Computed values

| Formula | Space group | System | Theory | Trap level Et − Ev (4+/3+) [eV] | Trap depth Ec − Et (4+/3+) [eV] |
|---|---|---|---|---|---|
| β-AgVO3 | Cm | point defect C_O, site 2a at 0.43 0 0.85 | HSE06 | 0.20 | 2.65 |